First-principles data

cubic Th(BH4)3 (No. 226)
functional: r²SCAN
mean net atomic charge of Th from Bader analysis: 2.28 e
mean net atomic charge of B from Bader analysis: 1.76 e
mean net atomic charge of H from Bader analysis: -0.63 e

cubic MgNbOsAl (No. 216)
functional: r²SCAN
mean net atomic charge of Mg from Bader analysis: 1.57 e
mean net atomic charge of Nb from Bader analysis: 0.76 e
mean net atomic charge of Os from Bader analysis: -3.70 e
mean net atomic charge of Al from Bader analysis: 1.37 e

trigonal KTlNbCl6 (No. 163)
functional: r²SCAN+rVV10
mean net atomic charge of K from Bader analysis: 0.88 e
mean net atomic charge of Tl from Bader analysis: 0.79 e
mean net atomic charge of Nb from Bader analysis: 2.20 e
mean net atomic charge of Cl from Bader analysis: -0.65 e

V12Zn3Ga (Pmmm)
functional: r²SCAN
mean net atomic charge of V from Bader analysis: 0.37 e
mean net atomic charge of Zn from Bader analysis: -1.09 e
mean net atomic charge of Ga from Bader analysis: -1.20 e

rhombohedral Cu2Ti3P6TeO24 (No. 146)
functional: r²SCAN
mean net atomic charge of Cu from Bader analysis: 0.90 e
mean net atomic charge of Ti from Bader analysis: 2.45 e
mean net atomic charge of P from Bader analysis: 3.90 e
mean net atomic charge of Te from Bader analysis: 2.63 e
mean net atomic charge of O from Bader analysis: -1.47 e

SrLa2Rh (R3m)
functional: r²SCAN
mean net atomic charge of La from Bader analysis: 0.86 e
mean net atomic charge of Rh from Bader analysis: -1.90 e

rhombohedral MgPt2Zn2Ga2 (No. 166)
functional: r²SCAN
mean net atomic charge of Mg from Bader analysis: 1.65 e
mean net atomic charge of Pt from Bader analysis: -1.60 e
mean net atomic charge of Zn from Bader analysis: 0.43 e
mean net atomic charge of Ga from Bader analysis: 0.36 e

monoclinic Fe3NiP8 (No. 10)
functional: r²SCAN
mean net atomic charge of Fe from Bader analysis: 0.37 e
mean net atomic charge of Ni from Bader analysis: 0.21 e
mean net atomic charge of P from Bader analysis: -0.17 e

orthorhombic Na2SbF5 (No. 19)
functional: r²SCAN
mean net atomic charge of Na from Bader analysis: 0.91 e
mean net atomic charge of Sb from Bader analysis: 2.21 e
mean net atomic charge of F from Bader analysis: -0.80 e

PdZnIn (Cmcm)
functional: r²SCAN
mean net atomic charge of Pd from Bader analysis: -0.77 e
mean net atomic charge of Zn from Bader analysis: 0.28 e
mean net atomic charge of In from Bader analysis: 0.49 e

cubic Nb2MnFe (No. 225)
functional: r²SCAN
mean net atomic charge of Nb from Bader analysis: 0.74 e
mean net atomic charge of Mn from Bader analysis: -0.74 e
mean net atomic charge of Fe from Bader analysis: -0.73 e

tetragonal Ag2BiSbTe4 (No. 119)
functional: r²SCAN+rVV10
mean net atomic charge of Ag from Bader analysis: 0.24 e
mean net atomic charge of Bi from Bader analysis: 0.73 e
mean net atomic charge of Sb from Bader analysis: 0.51 e
mean net atomic charge of Te from Bader analysis: -0.43 e

orthorhombic SrZn2Ga5 (No. 71)
functional: r²SCAN
mean net atomic charge of Sr from Bader analysis: 1.39 e
mean net atomic charge of Zn from Bader analysis: -0.15 e
mean net atomic charge of Ga from Bader analysis: -0.22 e

monoclinic CsSrNbSe4 (No. 11)
functional: r²SCAN+rVV10
mean net atomic charge of Cs from Bader analysis: 0.82 e
mean net atomic charge of Sr from Bader analysis: 1.54 e
mean net atomic charge of Nb from Bader analysis: 1.68 e
mean net atomic charge of Se from Bader analysis: -1.01 e

tetragonal Ba5AgAu2 (No. 140)
functional: r²SCAN
mean net atomic charge of Ba from Bader analysis: 0.96 e
mean net atomic charge of Ag from Bader analysis: -1.66 e
mean net atomic charge of Au from Bader analysis: -1.54 e

AgCuF4 (I4/mcm)
functional: r²SCAN+U
mean net atomic charge of Ag from Bader analysis: 1.25 e
mean net atomic charge of Cu from Bader analysis: 1.44 e
mean net atomic charge of F from Bader analysis: -0.67 e

monoclinic BaSn3S6 (No. 11)
functional: r²SCAN+rVV10
mean net atomic charge of Ba from Bader analysis: 1.47 e
mean net atomic charge of Sn from Bader analysis: 1.48 e
mean net atomic charge of S from Bader analysis: -0.98 e

tetragonal Ce3Cr2N6 (No. 139)
functional: r²SCAN
mean net atomic charge of Ce from Bader analysis: 1.99 e
mean net atomic charge of Cr from Bader analysis: 1.56 e
mean net atomic charge of N from Bader analysis: -1.51 e

cubic GaF3 (No. 227)
functional: r²SCAN
mean net atomic charge of Ga from Bader analysis: 2.24 e
mean net atomic charge of F from Bader analysis: -0.75 e

rhombohedral KAg2InCl6 (No. 146)
functional: r²SCAN+rVV10
mean net atomic charge of K from Bader analysis: 0.86 e
mean net atomic charge of Ag from Bader analysis: 0.62 e
mean net atomic charge of In from Bader analysis: 1.75 e
mean net atomic charge of Cl from Bader analysis: -0.64 e

trigonal Li6Ce2UN6 (No. 162)
functional: r²SCAN
mean net atomic charge of Li from Bader analysis: 0.86 e
mean net atomic charge of Ce from Bader analysis: 1.90 e
mean net atomic charge of U from Bader analysis: 2.29 e
mean net atomic charge of N from Bader analysis: -1.87 e

monoclinic Y3Zr2NbN6 (No. 12)
functional: r²SCAN
mean net atomic charge of Y from Bader analysis: 1.82 e
mean net atomic charge of Zr from Bader analysis: 2.13 e
mean net atomic charge of Nb from Bader analysis: 1.84 e
mean net atomic charge of N from Bader analysis: -1.93 e

V3Cu2 (I4/mmm)
functional: r²SCAN
mean net atomic charge of V from Bader analysis: 0.35 e
mean net atomic charge of Cu from Bader analysis: -0.53 e

LiTl(NO3)2 (C2/c)
functional: r²SCAN
mean net atomic charge of Li from Bader analysis: 0.92 e
mean net atomic charge of Tl from Bader analysis: 0.86 e
mean net atomic charge of N from Bader analysis: 0.90 e
mean net atomic charge of O from Bader analysis: -0.60 e

tetragonal Hg3BeSe4 (No. 121)
functional: r²SCAN+rVV10
mean net atomic charge of Hg from Bader analysis: 0.44 e
mean net atomic charge of Be from Bader analysis: 1.63 e
mean net atomic charge of Se from Bader analysis: -0.74 e

orthorhombic Ca4PdAg3 (No. 25)
functional: r²SCAN
mean net atomic charge of Ca from Bader analysis: 1.35 e
mean net atomic charge of Pd from Bader analysis: -1.56 e
mean net atomic charge of Ag from Bader analysis: -1.28 e

ScCo4Si2 (P42/mnm)
functional: r²SCAN
mean net atomic charge of Sc from Bader analysis: 1.59 e
mean net atomic charge of Co from Bader analysis: -0.25 e
mean net atomic charge of Si from Bader analysis: -0.29 e

monoclinic UTe4Cl6 (No. 12)
functional: r²SCAN+rVV10
mean net atomic charge of U from Bader analysis: 2.42 e
mean net atomic charge of Te from Bader analysis: 0.35 e
mean net atomic charge of Cl from Bader analysis: -0.64 e

Fr2SeI4 (I4/mmm)
functional: r²SCAN+rVV10
mean net atomic charge of Fr from Bader analysis: 0.83 e
mean net atomic charge of Se from Bader analysis: 0.08 e
mean net atomic charge of I from Bader analysis: -0.44 e

monoclinic RbKGeSeS2 (No. 12)
functional: r²SCAN+rVV10
mean net atomic charge of Rb from Bader analysis: 0.83 e
mean net atomic charge of K from Bader analysis: 0.83 e
mean net atomic charge of Ge from Bader analysis: 1.30 e
mean net atomic charge of Se from Bader analysis: -0.93 e
mean net atomic charge of S from Bader analysis: -1.01 e

cubic ZnAl5S8 (No. 216)
functional: r²SCAN
mean net atomic charge of Zn from Bader analysis: 0.96 e
mean net atomic charge of Al from Bader analysis: 2.31 e
mean net atomic charge of S from Bader analysis: -1.57 e

orthorhombic ScZr6Co2 (No. 71)
functional: r²SCAN
mean net atomic charge of Sc from Bader analysis: 0.95 e
mean net atomic charge of Zr from Bader analysis: 0.46 e
mean net atomic charge of Co from Bader analysis: -1.85 e